Calculated properties

Ta4CrSi3 (I4/mcm) was studied in r2SCAN, where its calculated band gap including spin-orbit coupling equals 0.00 eV. Within r2SCAN, Ba2Au3InSn4 (P-4m2) is found to have a calculated band gap including spin-orbit coupling of 0.00 eV.